Calculations on SrFe2ZrO6 (Pmn21) with CHGNet 0.3.0 (machine-learned potential) (remark: not the ground state) yield a frequency of the lowest Γ-point optical mode (negative values denote imaginary frequencies) of 89.30 1/cm.
With DFT (PBEsol), we obtain for a (110) slab of tetragonal GaSn2Bi (I-42d) (d_slab = 6.8 Å) (remark: doubtful) a work function φ of 4.27 eV.
Calculations on the neutral Ir_Yb defect in cubic YbIr2 (Fd-3m) (24-atom simulation cell) with r2SCAN meta-GGA yield a DOS within ~0.4 eV of EF of 0.924 states/eV per atom.
Calculations on the Cl_S defect in triclinic CsSnTe2S (P-1) (1-in-6 replacement) with DFT (PBEsol) yield an average bond length at the dopant site (2 nearest neighbors) of 2.904 Å and a ΔV/V (per-atom volumes) of -0.491 %.
Calculations on trigonal LiBa3Nb2O9 (P-3m1) with BEEF-vdW yield a DOS within ~0.4 eV of EF of 0.680 states/eV per atom.
With HSE06 hybrid DFT, we obtain for a (010) slab of double perovskite MgLa2PtO6 (d_slab = 8.5 Å) a calculated direct band gap of 1.943 eV.
Calculations on a (001) slab of bct Sn (I4/mmm) (d_slab = 6.7 Å) with MGGAC (remark: doubtful) yield a DOS within ~0.2 eV of EF of 0.381 states/eV per atom.
With r²SCAN+D3(BJ), we obtain for the neutral V_As defect (site 7 of 8) in monoclinic In5Al3As8 (Cm) (32-atom supercell, elemental reference states) (remark: doubtful: it includes the strain energy of another functional's geometry) a formation enthalpy of 3.06 eV.
With DFT (PBEsol), we obtain for the neutral In_Ni defect (site 3 of 3) in tetragonal Ni5Zn4In (P4/mmm) (40-atom simulation cell) a DOS within ~0.4 eV of EF of 0.454 states/eV per atom.
With r2SCAN meta-GGA, we obtain for the Pd_Hg defect in stannite Cu2HgGeS4 (I-42m) (1-in-4 replacement) an a-axis lattice constant of 5.492 Å, a lattice parameter c of 10.38 Å, an average bond length at the dopant site (4 nearest neighbors) of 2.404 Å and a ΔV/V (per-atom volumes) of -1.600 %.
Calculations on CoCuAl2 (Fm-3m) with SevenNet-0 (machine-learned potential) yield an arithmetic mean of the Voigt and Reuss shear moduli of 22.52 GPa, an aggregate Young's modulus Y (VRH) of 64.32 GPa, an elastic stiffness coefficient c11 of 161.4 GPa, an elastic stiffness coefficient c12 of 143.4 GPa, an elastic stiffness coefficient c44 of 40.86 GPa and a Poisson's ratio from the Hill-averaged bulk and shear moduli of 0.428.
Calculations on the (110) surface of ZrTiO4 (I41md) (7.1 Å film) with rigid-ion Morse (force field) yield a γ_surf of 2.06 J/m2.
With MACE-MPA-0 (machine-learned potential), we obtain for the neutral V_Ni defect in cubic MoPtNi4 (F-43m) (24-atom supercell, elemental reference states) a formation enthalpy of 0.84 eV.
With DFT (PBEsol), we obtain for the neutral V_F defect in cubic Cs2KTiF6 (Fm-3m) (30-atom simulation cell) a DOS within ~0.4 eV of EF of 0.420 states/eV per atom, a spin polarisation in the vicinity of the Fermi level of 96.17 %, a net magnetic moment of the simulation cell (spin only) of 4 μB and a max. atomic spin moment ms of 0.946 μB.
Calculations on TaW2Mo (Fm-3m) with HSE03+SOC yield a DOS within ~0.2 eV of EF of 0.332 states/eV per atom and an average Fermi velocity of 8.030 10⁵ m/s.
Calculations on the Si_O defect in scheelite-type BaMoO4 (I4_1/a) (1-in-16 replacement) with DFT-LDA (remark: doubtful: it includes the strain energy of another functional's geometry) yield a substitutional energy of 7.28 eV.
With r2SCAN meta-GGA, we obtain for the neutral V_Sb defect (site 5 of 6) in a sheet of Sb6S4Te5 (30-atom simulation cell) a calculated maximum gap around the Fermi energy of 0.781 eV and a calculated energy separation between the highest filled and lowest empty states of 0.000 eV.
Calculations on Br substituting for I in a sheet of ThNI (25% Br) with r²SCAN+rVV10 yield a conduction band minimum below the vacuum level of 3.05 eV.
Calculations on a sheet of WMo3Se4Te4 (Cm) (1 layer) with rVV10 (remark: doubtful) yield a conduction band minimum below the vacuum level of 4.34 eV.
With DFT-LDA, we obtain for Ba3AsPS8 (P3m1) a formation energy of -1.30 eV atom⁻¹.
With r2SCAN meta-GGA, we obtain for Cs4N6BrCl (Cmmm) a CBM effective mass of 0.72 m₀.
With AM05, we obtain for tetragonal Hf3S (I-4) a calculated bandgap of 0.00 eV.
Calculations on monoclinic Mg2Cd4Se3S2Te (Cm) with HSE06 hybrid DFT yield a mean atomic volume of 27.9 Å³ per atom.
With r²SCAN+rVV10, we obtain for Pb2SO5 (C2/m) (remark: doubtful) a hole effective mass mh* harmonically averaged over directions of 1.833 m₀.
Calculations on the neutral O_i defect in hexagonal Co3GaGe2 (P6/mmm) (36-atom simulation cell) with DFT-LDA yield a DOS within ~0.4 eV of EF of 0.853 states/eV per atom and a max. atomic spin moment ms of 0.355 μB.
With DFT (PBEsol), we obtain for a (110) slab of monoclinic Sc6Se5 (C2/m) (d_slab = 10.8 Å) a γ_surf of 1.04 J/m2.
With r2SCAN meta-GGA, we obtain for the Ga_Zn defect (4-fold site) in tetragonal Ba2MgZn3Si4 (P-4m2) (1-in-12 replacement) a substitutional energy of -0.24 eV.
Calculations on the Zn_In defect in tetragonal FePd6In (P4/mmm) (1-in-4 replacement) with MACE-MPA-0 (machine-learned potential) yield a substitutional energy of 0.50 eV.
With HSE06 hybrid DFT, we obtain for the (110) surface of Ta2VW3 (P4/mmm) (6.7 Å film) a calculated bandgap of 0.00 eV.
Calculations on the Cd_Mg defect in hexagonal MgY2N (P6_3/mmc) (1-in-8 replacement) with r2SCAN meta-GGA yield a DOS within ~0.4 eV of EF of 0.814 states/eV per atom.
Calculations on a neutral Si vacancy (8-fold site) in ZrPtSi2 (P21/m) (32-atom cell) with DFT (PBEsol) yield a DOS within ~0.4 eV of EF of 0.361 states/eV per atom.
With optB86b-vdW, we obtain for the Hg_Cd defect in triclinic Cu2CdGeSSe3 (P1) (1-in-5 replacement) (remark: doubtful: it includes the strain energy of another functional's geometry) a substitutional energy of 0.83 eV.